DFT results

We ran MACE-MPA-0 (machine-learned potential) on hafnium zirconium sulfide (HfZr3S8) (space group P-4m2) and found that its volume per atom is 20.9 Å3/atom.